Calculated properties

[r2SCAN+D3(BJ)] C3H3BrN2O3 (No. 11), +1% (001) biaxial strain (remark: doubtful): hole mass (harmonic mean over directions) = 2.895 m_e
[r²SCAN] NaIBr6 (P-1) (remark: doubtful): hole mass (harmonic mean over directions) = 0.708 m_e
[LDA] wurtzite cadmium(II) telluride (No. 186), [11-20], [1-100] shear strain component = +3.6%: hole mass (harmonic mean over directions) = 0.159 m_e, energy relative to the unstrained cell = 1.768 meV/atom, shear stress = 0.469 GPa [observed: unstrained CdTe (F-43m): hole mass = 0.63 m_e]
[GLLB-SC] Na2CN2 (C2/m), +2% biaxial strain in the (001) plane: hole mass (harmonic mean over directions) = 3.310 m_e